DFT results

crystal  symmetry  system  method  remark  result
Ba2P7I  #11  S at the P position (site 5 of 5), 1 out of 28  DFT (r2SCAN)  -  net magnetic moment of the simulation cell (spin only) 1 Bohr magnetons; highest spin magnetic moment among all atomic sites 0.188 Bohr magnetons
Cu2InAlO4  #51  neutral Al vacancy, supercell of 32 atoms  AM05  -  net magnetic moment of the simulation cell (spin only) 2.998 Bohr magnetons; highest spin magnetic moment among all atomic sites 0.314 Bohr magnetons
Fr2ScInCl6  Fm-3m  neutral Fr interstitial, 30-atom cell  DD-r²SCANH  doubtful  net magnetic moment of the simulation cell (spin only) 0.500 Bohr magnetons; highest spin magnetic moment among all atomic sites 0.167 Bohr magnetons
Ra2YOsO6  #225  K at the Ra position, 1 out of 8  r²SCAN+D3(BJ)-ATM  not the ground state  net magnetic moment of the simulation cell (spin only) 11 Bohr magnetons; highest spin magnetic moment among all atomic sites 1.454 Bohr magnetons
Mg14MnGa  P-6m2  neutral Ga-on-Mg antisite (next to 1 Ga, 10 Mg and 1 Mn), 48-atom cell  DFT (PBEsol)  doubtful  net magnetic moment of the simulation cell (spin only) 10.57 Bohr magnetons
MnSb4Se7  #12  S at the Se position (next to 1 Mn and 3 Sb), 1 out of 21  DFT (r2SCAN)  not the ground state  net magnetic moment of the simulation cell (spin only) 15 Bohr magnetons; highest spin magnetic moment among all atomic sites 4.355 Bohr magnetons
Sr3Fe3Si2SbO14  #150  Zn at the Fe position, 1 out of 6  r²SCAN+rVV10  not the ground state  net magnetic moment of the simulation cell (spin only) 24 Bohr magnetons; highest spin magnetic moment among all atomic sites 3.902 Bohr magnetons
kesterite Cu2ZnGeS4  I-4  Sc substituting for Zn, 1 in 5  r²SCAN+D3(BJ)-ATM  doubtful: the moment doesn't fit the electron count, so bands are partly filled on this k-mesh  net magnetic moment of the simulation cell (spin only) 0.832 Bohr magnetons; highest spin magnetic moment among all atomic sites 0.234 Bohr magnetons
LiF  I4/mmm  neutral F vacancy, under -1.6% of biaxial strain in the (001) plane, 32-atom cell  DFT (PBEsol)  -  net magnetic moment of the simulation cell (spin only) 1 Bohr magnetons; highest spin magnetic moment among all atomic sites 0.018 Bohr magnetons
Al3B3P4As2  #8  neutral As vacancy (4-fold site), supercell of 48 atoms  DFT (PBEsol)  -  net magnetic moment of the simulation cell (spin only) 1 Bohr magnetons; highest spin magnetic moment among all atomic sites 0.242 Bohr magnetons
BaTiO3 (barium titanium oxide)  #20  Mo at the Ti position (site 1 of 2), 1 out of 6  r²SCAN+rVV10  -  net magnetic moment of the simulation cell (spin only) 2 Bohr magnetons; highest spin magnetic moment among all atomic sites 1.053 Bohr magnetons
LaYO3 (lanthanum yttrium oxide)  #187  N at the O position, 1 out of 18  DFT (r2SCAN)  -  net magnetic moment of the simulation cell (spin only) 1 Bohr magnetons; highest spin magnetic moment among all atomic sites 0.757 Bohr magnetons